{"compound": "bare W(110) surface", "system": "surface W atom (bonded to 10 W, and to 2 C of the adsorbate; 0.1 Å above the adsorbate-free surface's top heavy atom) beside intact adsorbed pyrrole, 0.88 nm⁻² coverage", "method": "r2SCAN ΔSCF on r2SCAN+rVV10 geometries", "remark": "its lab check passed, but had no case like this", "EB(W 4f7/2) (EF = 0, calibrated to one experimental line) [eV]": 31.50, "W 4f7/2 binding energy shift relative to the substrate peak [eV]": 0.11, "W 4f7/2 XPS shift due to initial-state effects, measured from the substrate's own peak [eV]": 0.29, "final-state relaxation term in BE(W 4f7/2) − BE(substrate W 4f7/2) [eV]": -0.18}
{"compound": "amorphous Si3N4 with 4.3 F and 4.3 NH per nm²", "system": "reaction Hf(NMe2)4 → Hf(NMe2)3* + NMe2* (opening one of the surface's Si-N bonds; Hf(NMe2)4 = tetrakis(dimethylamido)hafnium), 1.16 nm² cell", "method": "rev-vdW-DF2//r2SCAN+rVV10", "remark": "r2SCAN+rVV10 missed its lab check on barriers; crowded by its periodic images; its edge-sharing tetrahedra may be unusually reactive; one patch of a glass that a learned potential made; the saddle may be that of another motion; the slab has a lower form", "ΔE‡ (from the adsorbed state) [eV]": 0.39, "transition-state energy relative to the separated reactants [eV]": -0.79}
{"compound": "amorphous Al2O3 with 7.2 OH per nm²", "system": "reaction [C6H4N3]* + MoO2Cl2 → Cl* + [C6H4N3]MoO2Cl at a full inhibitor layer of benzotriazole (bound by benzotriazole + OH* → C6H4N3* + H2O; 3.6 per nm²), 1.11 nm² cell, gas at 10 Pa", "method": "transition-state theory on HSE06-D3(BJ)//r2SCAN+rVV10", "remark": "not checked against measurements; from a constrained structure, not a true saddle; one patch of a glass that a learned potential made; the slab has a lower form; the top may be a constrained point on the way into the layer; with estimated vibrations", "lg(r_net / s⁻¹) per site, competing pathways excluded, T = 250 °C": -16.4, "lg(r_net / s⁻¹) per site, competing pathways excluded, T = 400 °C": -13.1, "lg(r_net / s⁻¹) per site, competing pathways excluded, T = 550 °C": -10.9}
{"compound": "a-TiO2 with a surface OH coverage of 4.1 per nm²", "system": "reaction [C4H9O3P]H* + Ru(EtCp)2 → [C4H9O3P]Ru(EtCp)* + EtCpH (Ru(EtCp)2 = bis(ethylcyclopentadienyl)ruthenium) at a full inhibitor layer of butylphosphonic acid (bound by BuPO3H2 + OH* → PC4H10O3* + H2O; 3.4 per nm²), A = 1.46 nm², P = 10 Pa", "method": "transition-state theory on r2SCAN+rVV10", "remark": "not checked against measurements; one patch of a glass that a learned potential made; with estimated vibrations", "log10 k_des (k_des in s⁻¹) for the gaseous product at 250 °C": 3.3, "log10 of the probability of reaction per gas-surface collision at 250 °C": -24.5}
{"compound": "Os lattice-matched in-plane to an Ni(100) substrate", "method": "r2SCAN+rVV10", "epitaxial strain relative to fcc (100) at the same volume per atom (positive = tensile) [%]": -9.2}
{"compound": "amorphous InGaZnO4 of low density (5.53 g/cm³)", "system": "O atom (bonded to 1 In and 3 Zn; 3.33 Å from the defect) at an O vacancy (charge 0; the missing O was bonded to 1 Ga and 2 Zn; nearest metals Zn at 1.7 Å, Ga at 1.9 Å, Zn at 2.5 Å, Zn at 3.3 Å and Ga at 3.8 Å)", "method": "r²SCAN", "remark": "not checked against measurements; a learned potential made the glass; it may ionize in a larger cell; with the core hole its sign may differ", "O 1s binding energy shift without final-state effects, relative to the O average in the defect-free film [eV]": -0.03, "initial-state O 1s core-level binding energy shift relative to the same atom in the defect-free structure [eV]": -0.15}
{"compound": "C", "space_group": "Fd-3m", "system": "V on C's site, charge +1, V relaxed off the site", "method": "r²SCAN", "distance r(V–C) to the 3 nearest C atoms adjacent to V or to its site before relaxation [Å]": 1.76, "k_stretch(V–C) for the 3 nearest C neighbouring V or its starting site [eV/Å²]": 32.4, "interatomic distance between V and the 4th nearest of the carbon atoms neighboring it or its starting position [Å]": 2.07, "longitudinal spring constant between vanadium and its 4th nearest carbon atom among the neighbors of its relaxed and initial positions [eV/Å²]": 8.9}
{"compound": "amorphous oxide with a metal composition of In:Ga:Zn = 1:3:2", "system": "O atom (neighbours Ga at 1.80 Å (which has 4 O), Ga at 1.83 Å (4 O), Ga at 2.34 Å (5 O); 2.99 Å from the defect) at an O vacancy (charge +2; the missing O was bonded to 1 Ga and 2 Zn; nearest metals Zn at 2.4 Å, Zn at 2.6 Å, Ga at 2.8 Å, Ga at 3.4 Å and Ga at 3.4 Å), broadening of 1 eV, energy axis shifted so the ZnO peak matches experiment", "method": "r2SCAN with half a core hole", "remark": "such values missed their lab check; a learned potential made the glass", "photon energy at which the O K-edge absorption cross section first reaches 0.25 Mb [eV]": 531.83, "absorption-weighted mean photon energy ⟨E⟩ at the O K edge from 528 to 548 eV [eV]": 539.13, "O K-edge NEXAFS peak position (1st of 4) [eV]": 534.0, "hν at the 2nd of 4 O K-edge absorption maxima [eV]": 537.1, "oxygen K-edge NEXAFS peak position (3rd peak out of 4) [eV]": 539.3, "oxygen K-edge absorption peak energy (4th of 4 peaks) [eV]": 544.6}
{"compound": "indium(III) phosphide (InP)", "system": "phosphorus monovacancy (VP), charge +1, atom: In with 3 P at 2.51 Å, 2.9 Å from the defect", "method": "PBEsol ΔSCF on r2SCAN geometries", "remark": "such values missed their lab check, which had only other elements; one k-point can split like atoms by about 0.3 eV", "In 3d XPS chemical shift relative to the defect-free host [eV]": 0.62}
{"compound": "gas-phase dissociation SiMeF3⁺ → SiF3 + CH3⁺", "method": "ωB97M-V//ωB97X-D3(BJ)", "remark": "not checked against measurements", "dissociation energy D_0 [eV]": 2.47}
{"compound": "m-hafnia", "system": "arsenic incorporated on the oxygen sublattice (AsO), threefold-coordinated O site, charge state -1, As displaced off-site on relaxation, free-carrier scattering neglected, defect concentration 1×10²⁰ cm⁻³", "method": "PBEsol (partly with r2SCAN force constants) + T-matrix and Boltzmann transport", "remark": "the same calculation in r2SCAN missed its lab check on dopants that give free carriers; the host's anharmonic force constants fit less well than usual", "mean phonon-defect scattering rate at 1.5 THz (mass perturbation only) [ns⁻¹]": 0.19, "mean phonon-defect scattering rate at 2 THz (mass perturbation only) [ns⁻¹]": 0.82, "mean phonon-defect scattering rate at 3 THz (mass perturbation only) [ns⁻¹]": 21, "mean phonon-defect scattering rate at 4 THz (mass perturbation only) [ns⁻¹]": 13, "mean phonon-defect scattering rate at 6 THz (mass perturbation only) [ns⁻¹]": 26, "mean phonon-defect scattering rate at 8 THz (mass perturbation only) [ns⁻¹]": 45}
{"compound": "MoOCl4 on the (110) surface of molybdenum precovered with 3.6 C2H5 species per nm²", "system": "1.12 nm² of surface per periodic cell", "method": "rev-vdW-DF2", "remark": "the layer rearranges into a higher form than its reference, and a lower one may exist; an adsorbed state may be short-lived; it may split as it lands", "nearest-neighbour distance from adsorbate Mo to surface Mo [Å]": 2.51, "nearest surface Mo distance from adsorbate Cl [Å]": 2.50, "nearest surface Mo distance from adsorbate O [Å]": 2.08, "longest Mo-Cl bond length in the adsorbate [Å]": 2.59, "Mo–O bond distance in the adsorbate [Å]": 2.14}